Calculated properties

formula & symmetry & system & method & remark & surface energy γ [J m-2] & experimental value \\
\hline
AlInO3(11-20) surface & R3c & slab thickness = 10.3 Å & PET-OMat-S (machine-learned potential) & - & 1.18 & - \\
marcasite-type RuSb2 & Pnnm & (010) surface, 10.0 Å film & GGA-PBEsol & - & 1.35 & - \\
Cu & Fm-3m & (110) surface, 7.5 Å film & EAM (force field) & - & 1.47 & Cu (Fm-3m): mean surface energy = 1.75 J/m² (in ultra high vacuum or helium) \\
HgZnSeTe & R3m & (11-20) surface, 8.6 Å film & Stillinger-Weber (force field) & - & 0.63 & - \\
HfSi4C5 & I-4 & (100) surface, 3.5 Å film & MS2 & doubtful: it includes the strain energy of another functional's geometry & 2.80 & - \\
LaTe2(100) surface & Pma2 & slab thickness = 15.8 Å & GGA-PBEsol & - & 0.68 & - \\
orthorhombic tridymite (SiO2) & C2221 & (110) surface, 4.4 Å film & PBE+D3(BJ) & doubtful: it includes the strain energy of another functional's geometry & 0.62 & SiO2 (amorphous): mean surface energy = 0.27 J/m² (surface enthalpy) \\
TaSiAs(100) surface & P4/nmm & slab thickness = 7.0 Å & r²SCAN+rVV10 & doubtful: it includes the strain energy of another functional's geometry & 2.27 & - \\
B20 CoSi & P213 & (001) surface, 4.4 Å film & DFT-LDA & doubtful: it includes the strain energy of another functional's geometry & 2.31 & - \\
YSc2In2N5(010) surface & Immm & slab thickness = 9.3 Å & PET-OMAD-S (machine-learned potential) & - & 0.96 & - \\
Nb2BP & P63/mmc & (11-20) surface, 5.0 Å film & PET-MAD-S 1.6 (machine-learned potential) & - & 2.97 & - \\
Mg2CdHgTe4(010) surface & Cm & slab thickness = 4.7 Å & PET-OMat-S (machine-learned potential) & - & 0.19 & - \\
TaW2(001) surface & Fmmm & slab thickness = 20.3 Å & GGA-PBE & doubtful: it includes the strain energy of another functional's geometry & 3.31 & - \\
hexagonal CdTe(10-10) surface & - & slab thickness = 15.9 Å & PW91 & doubtful: it includes the strain energy of another functional's geometry & 0.19 & - \\
Cd3Se2Te(11-20) surface & P3m1 & slab thickness = 4.5 Å & PET-OMat-S (machine-learned potential) & - & 0.18 & - \\
Co2PtSi6 & P-3m1 & (10-10) surface, 9.9 Å film & r²SCAN & doubtful: it includes the strain energy of another functional's geometry & 1.79 & - \\